{"compound": "S2TlY", "space_group": "P6_3/mmc, #194", "method": "r2SCAN", "volume per atom [Å³/atom]": 26.5}
{"compound": "Ag5BiSe4", "space_group": "Cmc2_1, #36", "method": "r²SCAN+D4", "volume per atom [Å³/atom]": 23.1}